Calculated properties

transition-state theory on r²SCAN+rVV10 predicts that the reaction SiHCl3(g) → SiCl3* + H* (dissociative adsorption) at two neighbouring rebonded atoms at a step's foot (bare Si and bare Si) on otherwise H-passivated Si(001)-2×1 surface with rebonded SB steps (4.73 nm² slab cell) (remark: this method missed its lab check on barriers) has a lg(r/s⁻¹) per free surface site, gas → TS, 1 Torr, 400 °C of 3.4, a lg(r/s⁻¹) per free surface site, gas → TS, 1 Torr, 600 °C of 3.1, a lg(r/s⁻¹) per free surface site, gas → TS, 1 Torr, 800 °C of 3.0, a lg(r/s⁻¹) per free surface site, gas → TS, 1 Torr, 1000 °C of 2.9, a log10 k_ads→TS (k in s⁻¹) at 400 °C of 12.0 and a log10 k_ads→TS (k in s⁻¹) at 600 °C of 12.1. transition-state theory on ωB97M-V//r²SCAN+rVV10 gives the reaction O-H* + Si(nPr)Cl3 → O-Si(nPr)Cl2* + HCl (first ligand exchange) on SiO2(101) surface (α-cristobalite) bearing 4.9 OH/nm² as single silanols (1.63 nm² slab cell) (remark: r2SCAN+rVV10 missed its lab check on barriers; a higher saddle may lie on the way) a lg(r/s⁻¹) per free surface site, gas → TS, 1 Torr, 100 °C of -4.6, a lg(r/s⁻¹) per free surface site, gas → TS, 1 Torr, 200 °C of -3.9, a lg(r/s⁻¹) per free surface site, gas → TS, 1 Torr, 300 °C of -3.4, a lg(r/s⁻¹) per free surface site, gas → TS, 1 Torr, 400 °C of -3.1, a log10 k_ads→TS (k in s⁻¹) at 100 °C of 0.0 and a log10 k_ads→TS (k in s⁻¹) at 200 °C of 2.4.